Computed values

Compound, Space group, System, measured, Functional, Computed band gap Eg [eV]
Cd3ZnS3Se, R3m, in the unit cell of Pb3ZnS3Se, -, HSE06, 1.06
Cs2Ag2ZrSe4, C2, -, -, LC-ωPBE, 5.45
Sc6S2OSe6, Imm2, -1.2% biaxial strain in the (001) plane, -, r2SCAN, 2.61
Mn6C2O, P-421m, -, -, HSE06, 0.00
PbCdSe2, C2/m, -, -, HSE06, 0.64
YPd2Zn, Pmma, -, -, HSE06, 0.00
LaNi7O12, Im-3, -, -, N12, 0.00
HfTi3Si2C6, P3m1, +1.6% [11-20] uniaxial strain, -, HSE06, 1.42
Co2NiRuAl4, Pmm2, -, -, HISS, 0.00
Ta3Cr2, I4/mmm, "+3.6% biaxial strain in the (001) plane, other dimensions held", -, BEEF-vdW, 0.00
C4H6N2Se2Ge, Pmmn, -, -, HSE06+D3, 4.28
Ba3Nb2TiO9, P-3m1, -, -, HISS, 0.00
indium monobismuthide, P4/nmm, (100)-plane biaxial strain: -1.2%, -, HSE06, 0.00
SrCu2O2, I41/amd, "uniaxial ε_[110] = +2.25%, ε⊥ = 0", "unstrained SrCu2O2 (tetragonal, I41/amd): optical gap 3.3 eV (direct, approximate)", HSE06, 3.24
Pb3Au2Hg2Sb4, P-3m1, in the unit cell of Ca3Au2Hg2Sb4, -, HSE06, 0.00
caesium lead bromide, P4/mbm, -, -, LDA, 1.79